Computed values

Zn migration by the vacancy mechanism in PtAl2 [Fm-3m] (on Al's site, paired with a vacancy of Al) was studied in DFT (r2SCAN) (remark: this method missed its lab check), where its Q at fixed vacancy concentration equals 0.99 eV.
Vacancy-mediated Ta diffusion in MoC [P-6m2, no. 187] (replacing molybdenum, with a molybdenum-site vacancy as its partner) was studied in RPBE on r2SCAN geometries (remark: the same calculation in r2SCAN missed its lab check), where its Q at fixed vacancy concentration equals 2.76 eV.